indium at the Σ5 (210)[001] symmetric tilt grain boundary in fcc rhodium, replacing Rh at the most open boundary site, coverage of one solute atom per 0.81 nm² | DFT-r2SCAN (remark: this method missed its lab check) | impurity segregation energy with respect to the substitutional position in bulk Rh (negative = attractive) -0.76 eV